We ran r2SCAN meta-GGA on monoclinic KSbSe2 in #15 and found that its average distance from the Se site to its 2 nearest neighbors is 2.745 Å.
We ran r2SCAN+rVV10 on monoclinic Cl4GaSeTa in #5 and found that its average distance from the Se site to its 2 nearest neighbors is 2.814 Å.